Calculations on TlCu3S2 [Pbcn] with r²SCAN yield a compression modulus of 36 GPa.
Calculations on tetragonal Zn2BiSb3 [No. 76] (temperature: 900, bands: hse06, carriers: electrons, doping: 19) with r2SCAN's bands fitted to HSE06's (with spin-orbit coupling) yield a bandgap of the input band structure (HSE06 with SOC) of 1.04 eV.
With r2SCAN+U, we obtain for delafossite CuRhO2 [No. 166] (temperature: 300) a r²SCAN+U Boltzmann transport lattice thermal conductivity κ_lat along [001] at room temperature of 68.00 W/mK.
Calculations on tetragonal ordered Mg0.5Zn0.5Sb2(100) [No. 76] with r²SCAN yield a specific surface energy of 0.50 J m-2.